HSE06 run on cubic ordered ZnSe0.25S0.75 [P-43m], gold at the zinc position, an ordered alloy finished: zero phonon line (electron capture at charge 0) = 2.03 eV, relaxation energy (electron capture at charge 0) = 0.31 eV, mean phonon energy (electron capture at charge 0) = 27 meV, classical barrier to nonradiative capture (electron capture at charge 0) = 2.35 eV, emission peak if radiative (electron capture at charge 0) = 1.72 eV, emission width at 300 K (electron capture at charge 0) = 0.31 eV